the reaction cyclo[C(CHCH)CHCHCHCH]* → cyclo[C(CHC)CHCHCHCH]* + H* on Ru(10-11) by harmonic transition-state theory on optB88-vdW//rev-vdW-DF2 (remark: the same calculation in rev-vdW-DF2 missed its lab check on barriers) => log10 of the forward rate constant in s⁻¹ at 200 °C 9.3, log10 of the forward rate constant in s⁻¹ at 300 °C 10.0, log10 of the forward rate constant in s⁻¹ at 400 °C 10.5, log10 of the reverse rate constant in s⁻¹ at 300 °C, per site at unit coverages 6.3